{"compound": "amorphous In-Zn oxide (In:Zn = 5:1)", "system": "In atom (bonded to 5 O; 2.69 Å from the defect) at interstitial H (charge +1; as a hydroxyl; nearest metals In at 2.5 Å, In at 2.6 Å, In at 2.7 Å, In at 2.8 Å and Zn at 2.9 Å)", "method": "LAK on r2SCAN geometries", "remark": "such values missed their lab check, which had only other elements; a learned potential made the glass", "quadrupole coupling C_Q of ¹¹⁵In [MHz]": -274}